compound; symmetry; system; method; remark; mean outward shift of the defect site's first shell of neighbours [Å]; largest shift of a host atom [Å]
CuAuNi2; I-4m2, no. 119; neutral antisite Au on the Ni sublattice (site 1 of 2), 32-atom cell; r2SCAN; -; 0.065; 0.093
K3In2Br5; I4/mmm; neutral K vacancy (site 1 of 2), 30-atom cell; r2SCAN; -; 0.024; 0.296
perovskite Mn2CrSbO6; -; neutral vacancy on the Mn sublattice, 40-atom cell; r2SCAN; not the ground state; 0.108; 0.465
CdHg6ZnSe8; P-42m; neutral Hg-on-Se antisite (next to 3 Hg and 1 Zn), 32-atom cell; r2SCAN; -; 0.035; 1.296